Calculated properties

c-Si, In–F complex (In_Si–F_i), ground-state configuration in each charge state | DFT-HSE06 (remark: it may have changed its form) | E_f(ε) − E_f(0) for charge state q = 0, biaxial strain ε = +2% in the (001) plane, most favorable orientation -398 meV | strain-induced shift in formation energy for the lowest-energy defect orientation, uniaxial stress along [110], +1% strain, q = 0 -132 meV